Calculated properties

Crystal & Symmetry & System & Theory & Remark & Result & measured \\
\hline
SnSi2Ge3(010) surface & Imm2 & H-terminated 18.0 Å slab & HSE06@PBE & - & calculated bandgap 1.05 eV & - \\
TiTaAlC & P-3m1 & neutral Ta vacancy, 32-atom cell, from the pure elements & DFT-PBEsol & - & formation energy 4.12 eV & - \\
CO2 & - & (0001) film, about 8 Å thick & HSE06@PBE & - & ionization energy 10.64 eV & - \\
ordered Hf0.5Zr0.5O2(100) surface & P21 & 15.3 Å thick layer & DFT-PBE & - & ⟨d_NN⟩ 2.057 Å; distance between the top and bottom atomic planes of the slab 14.47 Å; minimum nearest-neighbour distance 1.952 Å & - \\
ferroelectric LiNbO3(11-20) surface & - & 5.1 Å thick layer & DFT-r2SCAN & - & specific surface energy 1.02 J/m² & - \\
NaHS & P21/m & neutral hydrogen vacancy, supercell size: 36 atoms & DFT-PBEsol & - & net spin magnetic moment per cell 0.997 μ_B; maximum spin magnetic moment on a single atom 0.405 μ_B & - \\
ScAlO3 & R3c & - & DFT-PBE & without LO-TO splitting & highest optical phonon frequency at Γ 678 1/cm & - \\
InScZnO4 (indium scandium zinc oxide) & R3m & aluminum substituting for indium, on 1 of 4 sublattice sites & DFT-PBEsol & - & calculated max. energy gap near E_F 1.874 eV; calculated E_LUMO − E_HOMO 1.874 eV & - \\
Sn3S4Se2 & C2/m & sheet, 1 layer & SevenNet-0+D3(BJ) (machine-learned potential) & - & E_form -0.42 eV atom⁻¹ & - \\
B3 AlAs(110) surface & - & 18.2 Å thick layer & DFT-PBE & - & specific surface energy 0.71 J/m² & - \\
HfZrTiN3 & P3m1 & P substituting for N (next to 3 Ti and 3 Zr), 1 in 12 & DFT-PBEsol & - & a-axis length 3.188 Å; unit-cell edge length c 7.735 Å; average of the 6 shortest interatomic distances from the doping site 2.393 Å; relative change in volume per atom 4.620 % & - \\
ordered Ge0.5Si0.5O2 & P21/c & - & DFT-PBEsol & - & a-axis length 5.133 Å; unit-cell edge length b 4.333 Å; unit-cell edge length c 5.135 Å; mass per unit volume 5.242 g cm⁻³; ⟨d_NN⟩ 1.794 Å; lattice angle β of the conventional cell 114.0 degrees & - \\
W3Ge2Si4(001) surface & C2/m & 13.7 Å thick layer & PBE+SOC & - & vacuum work function 4.28 eV & - \\
C38-type MnAlGe(100) surface & - & 3.8 Å thick layer & DFT (LDA) & - & electronic density of states near the Fermi level (within about 0.2 eV) 0.867 states/eV per atom; spin polarization around the Fermi energy -51.94 %; maximum spin magnetic moment on a single atom 3.339 μ_B & - \\
ordered ZnS0.5Se0.5 & R3m & - & HSE06@PBE & - & calculated max. energy gap near E_F 2.475 eV; calculated E_LUMO − E_HOMO 2.475 eV & - \\
TiTaC2 (titanium tantalum carbide) & R-3m & zirconium substituting for tantalum, on 1 of 7 sublattice sites & DFT-PBEsol & - & a-axis length 3.107 Å; unit-cell edge length c 15.15 Å; average of the 6 shortest interatomic distances from the doping site 2.251 Å; relative change in volume per atom 1.093 % & - \\
ZrSiO4(100) surface & I-4m2 & 5.6 Å thick layer & HSE06@PBE & - & electron affinity 2.08 eV & - \\
B2 IrAl & - & gallium substituting for aluminum, on 1 of 16 sublattice sites & DFT-r2SCAN & - & a-axis length 2.997 Å; average of the 8 shortest interatomic distances from the doping site 2.603 Å; relative change in volume per atom 0.217 % & - \\
ordered PbS0.8Te0.2(010) surface & C2/m & 6.5 Å thick layer & DFT-r2SCAN & - & electron affinity 4.22 eV & - \\
β-Sn & I41/amd & (100) surface, 8.9 Å film & DFT (LDA) & - & vacuum work function 4.57 eV & work function 4.4 eV ((100) face) \\
MoPt2Si3 & Pmc21 & neutral Si interstitial, 24-atom cell, from the pure elements & DFT-PBEsol & - & formation energy 3.38 eV & - \\
SnGeSSe3 & P3m1 & bismuth substituting for selenium (site 3 of 3), on 1 of 12 sublattice sites & r2SCAN+D3(BJ) & - & substitution energy E_sub 0.53 eV & - \\
ordered Na0.75Li0.25S(11-20) surface & P-6m2 & 8.6 Å thick layer & HSE06@PBE & - & ionization energy 4.80 eV & - \\
MgCdSSe(11-20) surface & P3m1 & 4.2 Å thick layer & DFT-r2SCAN & doubtful: it includes the strain energy of another functional's geometry & specific surface energy 0.42 J/m² & - \\